Computed values

r2SCAN predicts that TiV2Ni7 in C2/m has an excess of the DOS just below EF over the DOS just above EF of -12 % and a DOS on the side of EF with fewer states of 0.48 per eV per atom.

r2SCAN gives TiNb2Ni4Pt3 in Cm an excess of the DOS just below EF over the DOS just above EF of -6 % and a DOS on the side of EF with fewer states of 0.43 per eV per atom.